Calculated properties

BiO2 (C2/c) | DD-r²SCANH | theoretical band gap: 2.7 eV [experimental value: optical gap = 2.0 eV (monoclinic, powder, UV-Vis diffuse reflectance)]